DFT results

m-HfO2(-111) fluorinated to 18.3 F per nm², reaction Hf* + F* + HNMe2(g) → Hf(NMe2)* + HF(g) at a top Hf atom (originally bonded to 6 F; already out on the surface, 6.3 Å from its lattice site), on a reconstructed surface, cell area 1.31 nm²; RPBE//r²SCAN+rVV10 (remark: not checked against measurements; includes a rearrangement of the surface; the surface has many rebuilt forms, and lower ones may exist; the surface is metastable, as it has a lower form); ΔE_uptake of the ligand 1.80 eV
NiF2(110) facet, reaction Ni(OCH3)* + F* + Si(CH3)3(OCH3)(g) → Ni(OCH3)2* + SiF(CH3)3(g) at a top Ni atom (originally bonded to 5 F), periodic surface cell, 1.20 nm² in area; rev-vdW-DF2//r²SCAN+rVV10 (remark: not checked against measurements); ΔE_uptake of the ligand -0.46 eV
β-PbF2(111), reaction Pb(OCH3)* + F* + Si(CH3)3(OCH3)(g) → Pb(OCH3)2* + SiF(CH3)3(g) at a top Pb atom (originally bonded to 7 F), 1.35 nm² cell; rev-vdW-DF2//r²SCAN+rVV10 (remark: not checked against measurements; may include a rearrangement of the surface); ΔE_uptake of the ligand 0.10 eV
LaCl3(10-10), reaction La(NMe2)* + Cl* + HNMe2(g) → La(NMe2)2* + HCl(g) at a top La atom (originally bonded to 8 Cl), 1.96 nm² cell; r²SCAN+rVV10 (remark: not checked against measurements); ΔE_uptake of the ligand 1.54 eV
adsorbate-free CuO(111), reaction Cu* + H(Me2amd)(g) → Cu(Me2amd)* + H* (on O) (Me2amd = N,N'-dimethylacetamidinate) at a top Cu atom (originally bonded to 3 O), periodic surface cell, 1.39 nm² in area; r²SCAN+rVV10 (remark: not checked against measurements; r2SCAN+rVV10 distorts this crystal's cell); ΔE_uptake of the ligand -2.39 eV
bare CoO(100), reaction CoCl2(py)* + pyridine(g) → CoCl2(py)2* (py = pyridine) at a top Co atom (originally bonded to 5 O), 1.42 nm² cell; RPBE//r²SCAN+rVV10 (remark: not checked against measurements; a state may be metastable); ΔE_uptake of the ligand 0.43 eV
GaF3(01-12) at its sixfold site, reaction Ga(hfac)2* + F* + Hhfac(g) → Ga(hfac)3* + HF(g) at a top Ga atom (originally bonded to 6 F), 2.01 nm² cell; rev-vdW-DF2//r²SCAN+rVV10 (remark: not checked against measurements; a state may be metastable); ΔE_uptake of the ligand 1.06 eV
CdF2(111) facet, reaction Cd* + F* + HNMe2(g) → Cd(NMe2)* + HF(g) at a top Cd atom (originally bonded to 7 F), periodic surface cell, 1.50 nm² in area; ωB97M-V//r²SCAN+rVV10 (remark: not checked against measurements; a state may be metastable); ΔE_uptake of the ligand 1.04 eV
five-coordinate site of α-AlF3(01-12), reaction Al* + F* + Hdmae(g) → Al(dmae)* + HF(g) (dmae = 2-dimethylaminoethoxide) at a top Al atom (originally bonded to 5 F), periodic surface cell, 1.92 nm² in area; RPBE//r²SCAN+rVV10 (remark: not checked against measurements); ΔE_uptake of the ligand 0.53 eV
β-ZrF4(100) with one additional formula unit of ZrF4, reaction Zr* + F* + SiBr4(g) → ZrBr* + SiFBr3(g) at the added Zr atom (originally bonded to 6 F), periodic surface cell, 1.54 nm² in area; HSE06-D3(BJ)//r²SCAN+rVV10 (remark: not checked against measurements); ΔE_uptake of the ligand -0.23 eV
HfF4(100) with one added HfF4 unit, reaction HfI2* + F* + HI(g) → HfI3* + HF(g) at the added Hf atom (originally bonded to 6 F), 1.52 nm² cell; HSE06-D3(BJ)//r²SCAN+rVV10 (remark: not checked against measurements); ΔE_uptake of the ligand 0.25 eV
InF3(01-12) facet, reaction In* + DME(g) → In(DME)* (DME = 1,2-dimethoxyethane) at a top In atom (originally bonded to 6 F), periodic surface cell, 1.17 nm² in area; RPBE//r²SCAN+rVV10 (remark: not checked against measurements); ΔE_uptake of the ligand 0.25 eV
SnF4(001), reaction Sn(OCH3)* + F* + CH3OH(g) → Sn(OCH3)2* + HF(g) at a top Sn atom (originally bonded to 6 F), 1.65 nm² cell; rev-vdW-DF2//r²SCAN+rVV10 (remark: not checked against measurements); ΔE_uptake of the ligand 0.05 eV
CuCl2(001) facet, reaction Cu* + Cl* + CH3SH(g) → Cu(SCH3)* + HCl(g) at a top Cu atom (originally bonded to 4 Cl), periodic surface cell, 1.67 nm² in area; HSE06-D3(BJ)//r²SCAN+rVV10 (remark: not checked against measurements; a lower magnetic state may exist); ΔE_uptake of the ligand -0.26 eV
BaF2(111), reaction Ba(OCH3)* + F* + Si(CH3)3(OCH3)(g) → Ba(OCH3)2* + SiF(CH3)3(g) at a top Ba atom (originally bonded to 7 F), 1.48 nm² cell; ωB97M-V//r²SCAN+rVV10 (remark: not checked against measurements); ΔE_uptake of the ligand 0.36 eV
FeCl2(10-14) facet, reaction Fe(CH3CN)* + CH3CN(g) → Fe(CH3CN)2* at a top Fe atom (originally bonded to 5 Cl), periodic surface cell, 1.50 nm² in area; HSE06-D3(BJ)//r²SCAN+rVV10 (remark: not checked against measurements); ΔE_uptake of the ligand -0.35 eV
ScF3(100) at its fivefold site, reaction Sc* + CH3CN(g) → Sc(CH3CN)* at a top Sc atom (originally bonded to 5 F), 1.62 nm² cell; rev-vdW-DF2//r²SCAN+rVV10 (remark: not checked against measurements; includes a rearrangement of the surface); ΔE_uptake of the ligand -1.39 eV
MnCl2(10-14) facet, reaction Mn(Me2amd)* + Cl* + H(Me2amd)(g) → Mn(Me2amd)2* + HCl(g) (Me2amd = N,N'-dimethylacetamidinate) at a top Mn atom (originally bonded to 5 Cl), periodic surface cell, 1.58 nm² in area; r²SCAN+rVV10 (remark: not checked against measurements); ΔE_uptake of the ligand 0.55 eV
CuI(110) facet, reaction Cu(PMe3)* + PMe3(g) → Cu(PMe3)2* at a top Cu atom (originally bonded to 3 I), periodic surface cell, 1.52 nm² in area; HSE06-D3(BJ)//r²SCAN+rVV10 (remark: not checked against measurements; includes a rearrangement of the surface); ΔE_uptake of the ligand -0.99 eV
chlorine-terminated m-HfO2(-111) with a Cl surface density of 9.2 nm⁻², reaction Hf* + Cl* + H2O(g) → Hf(OH)* + HCl(g) at a top Hf atom (originally bonded to 4 O and 3 Cl), periodic surface cell, 1.31 nm² in area; RPBE//r²SCAN+rVV10 (remark: not checked against measurements; a state may be metastable; includes the strain of a crowded layer; may include a rearrangement of the surface); ΔE_uptake of the ligand -1.23 eV
CaF2(111), reaction Ca(HCOO)* + F* + HCOOH(g) → Ca(HCOO)2* + HF(g) at a top Ca atom (originally bonded to 7 F), 1.52 nm² cell; HSE06-D3(BJ)//r²SCAN+rVV10 (remark: not checked against measurements); ΔE_uptake of the ligand 0.06 eV
NiCl2 (10-14) with one NiCl2 unit added, reaction Ni* + TMEDA(g) → Ni(TMEDA)* (TMEDA = tetramethylethylenediamine) at the added Ni atom (originally bonded to 4 Cl), periodic surface cell, 1.44 nm² in area; RPBE//r²SCAN+rVV10 (remark: not checked against measurements; its electronic state is in doubt); ΔE_uptake of the ligand -1.24 eV
F/NH-terminated β-Si3N4(0001) (6.0 F/nm², 6.0 NH/nm²), reaction Si* + F* + H(Me2amd)(g) → Si(Me2amd)* + HF(g) (Me2amd = N,N'-dimethylacetamidinate) at a top Si atom (originally bonded to 3 N and 1 F), periodic surface cell, 1.50 nm² in area; HSE06-D3(BJ)//r²SCAN+rVV10 (remark: not checked against measurements); ΔE_uptake of the ligand 0.90 eV
bare (111) facet of bixbyite-structured Y2O3, reaction Y(SCH3)* + CH3SH(g) → Y(SCH3)2* + H* (on O) at a top Y atom (originally bonded to 5 O), periodic surface cell, 1.94 nm² in area; r²SCAN+rVV10 (remark: not checked against measurements; a state may be metastable); ΔE_uptake of the ligand -1.23 eV
MgF2(110), reaction Mg* + F* + Hdmae(g) → Mg(dmae)* + HF(g) (dmae = 2-dimethylaminoethoxide) at a top Mg atom (originally bonded to 5 F), 1.58 nm² cell; RPBE//r²SCAN+rVV10 (remark: not checked against measurements); ΔE_uptake of the ligand 0.54 eV
CrF3(01-12) at its fivefold site, reaction CrCl* + F* + SiCl4(g) → CrCl2* + SiFCl3(g) at a top Cr atom (originally bonded to 5 F), periodic surface cell, 1.27 nm² in area; ωB97M-V//r²SCAN+rVV10 (remark: not checked against measurements; a state may be metastable); ΔE_uptake of the ligand -0.29 eV
fluorinated bixbyite In2O3(111) with 3.4 F/nm², reaction In(OH)* + F* + H2O(g) → In(OH)2* + HF(g) at a top In atom (originally bonded to 3 O and 3 F), periodic surface cell, 1.78 nm² in area; rev-vdW-DF2//r²SCAN+rVV10 (remark: not checked against measurements); ΔE_uptake of the ligand 0.17 eV
adsorbate-free NiO(100), reaction NiCl2* + PMe3(g) → NiCl2(PMe3)* at a top Ni atom (originally bonded to 5 O), periodic surface cell, 1.38 nm² in area; ωB97M-V//r²SCAN+rVV10 (remark: not checked against measurements); ΔE_uptake of the ligand -1.47 eV
bare β-Ga2O3(010), reaction Ga(tfac)* + Htfac(g) → Ga(tfac)2* + H* (on O) (tfac = trifluoroacetylacetonate) at a top Ga atom (originally bonded to 3 O), 1.37 nm² cell; HSE06-D3(BJ)//r²SCAN+rVV10 (remark: not checked against measurements; a state may be metastable; crowded by its periodic images; the surface is metastable, as it has a lower form); ΔE_uptake of the ligand -2.34 eV
YF3(010) facet, reaction Y* + CO(g) → Y(CO)* at a top Y atom (originally bonded to 8 F), periodic surface cell, 1.66 nm² in area; r²SCAN+rVV10 (remark: not checked against measurements); ΔE_uptake of the ligand -0.46 eV
MgCl2(10-14) facet, reaction Mg* + CNCH3(g) → Mg(CNCH3)* at a top Mg atom (originally bonded to 5 Cl), periodic surface cell, 1.56 nm² in area; HSE06-D3(BJ)//r²SCAN+rVV10 (remark: not checked against measurements); ΔE_uptake of the ligand -0.88 eV
adatom on Ni(111), reaction Ni(HCOO)* + HCOOH(g) → Ni(HCOO)2* + 0.5 H2(g) at the added Ni atom (originally bonded to 3 Ni), periodic surface cell, 1.30 nm² in area; RPBE//r²SCAN+rVV10 (remark: not checked against measurements; a state may be metastable); ΔE_uptake of the ligand 0.01 eV